{"formula": "Nb3C2(0001) surface", "sg": "#167", "case": "12.5 Å thick film", "xc": "r2SCAN", "nearest-neighbor distance averaged over all atoms [angstrom]": 2.126, "separation of the film's two opposite outermost atomic planes [angstrom]": 11.66, "minimum interatomic distance [angstrom]": 2.029}
{"formula": "Hf3TiTe8", "case": "Bi_Te (next to 3 Hf) in a sheet, 1/24 substitution", "xc": "r2SCAN", "cell length a [angstrom]": 7.899, "vertical height h between the lowest and highest atoms [angstrom]": 3.699, "average distance from the dopant site to its 3 nearest neighbors [angstrom]": 2.975, "areal strain based on area per atom [%]": -0.394}
{"formula": "HfFePdAl", "sg": "I-4m2", "xc": "PBEsol", "mean density of states in a window of roughly ±0.4 eV centred on EF [states/eV per atom]": 0.565, "largest on-site spin moment [μB]": 1.155}
{"formula": "YVO4", "sg": "#141", "case": "Ru_V, 1/6 substitution", "xc": "r2SCAN-L", "net spin magnetic moment per cell [μB]": 1, "largest on-site spin moment [μB]": 0.649}
{"formula": "WCo2Pt(100) surface", "sg": "#119", "case": "9.1 Å thick film", "xc": "LDA", "net magnetic moment μ [Bohr magnetons per atom]": 0.41}
{"formula": "Co3Ga2Ge2(100) surface", "sg": "#71", "case": "5.8 Å thick film", "xc": "MACE-MPA-0 (machine-learned potential)", "surface formation energy [J/m²]": 1.11}
{"formula": "CaTi2O4-type MgCr2O4", "case": "neutral Va_O (next to 3 Cr and 2 Mg), supercell size: 42 atoms", "xc": "PBEsol", "remark": "not the ground state", "net spin magnetic moment per cell [μB]": 36, "largest on-site spin moment [μB]": 2.514}
{"formula": "scheelite-type LiScF4", "xc": "HSE06", "computed bandgap energy [eV]": 8.82}
{"formula": "face-centered cubic Ir", "case": "neutral Ir_i, supercell size: 27 atoms", "xc": "TPSS", "mean density of states in a window of roughly ±0.4 eV centred on EF [states/eV per atom]": 0.946}
{"formula": "Bi2Se2Te(100) surface", "sg": "#71", "case": "10.6 Å thick film", "xc": "optB88-vdW", "electron affinity χ [eV]": 4.67}
{"formula": "Pb3CdTe4(11-20) surface", "sg": "#166", "case": "4.5 Å thick film", "xc": "HSE06", "computed bandgap energy [eV]": 1.71}
{"formula": "SrIr2In2", "sg": "I4/mmm", "case": "Ge substituting for In, 1 in 10", "xc": "r2SCAN", "substitution energy E_sub [eV]": -0.22}